Ta2Te3Se, sheet by DFT-LDA (remark: doubtful: it includes the strain energy of another functional's geometry) => formation energy per atom -0.35 eV per atom